First-principles data

Cl solute at the Σ9(221)[1-10] STGB in fcc Ir, 0.89 nm² per solute atom by RPBE (remark: the same calculation in r2SCAN missed its lab check) => energy change on moving the solute from a substitutional site in bulk Ir to the most stable segregation site -1.70 eV
the transition state of the gas-phase addition MoOCl3 + H2O → Mo(OH)2Cl3, doublet path by ωB97X-D3(BJ) => length of the breaking H–O bond 1.35 Å, H-O Mayer bond order (breaking bond) 0.32, d(Mo–O) of the forming bond 2.08 Å, Mayer bond index for the forming Mo-O bond 0.66, d(H–O) of the forming bond 1.14 Å, Mayer bond index for the forming H-O bond 0.57
step AlH(CH3)2(ad) + [Co(tmeda)Cl2](ad) → AlH(CH3)2Cl(ad) + [Co(tmeda)Cl](ad) at the Al/Co-terminated (110) face of CoAl, tmeda: tetramethylethylenediamine by RPBE//rev-vdW-DF2 (remark: may include the slab's own magnetism; only an estimate, as no saddle converged; further bonds break past the saddle) => activation energy relative to the separately adsorbed reactants 0.55 eV
antipolar orthorhombic Pbca Hf0.5Zr0.5O2 with a zinc cation fraction of 6.25% and a compensating oxygen-vacancy concentration of 3.12% of O sites, stress-free, Hf15Zr15Zn2O62 SQS supercell, one configuration by HSE06 on r²SCAN+rVV10 geometries (remark: not checked against measurements) => E_HOMO − E_HOMO(polar Pca2_1 phase), anion-aligned -0.14 eV, conduction band minimum relative to that of the polar Pca21 phase (aligned at the anions) -0.07 eV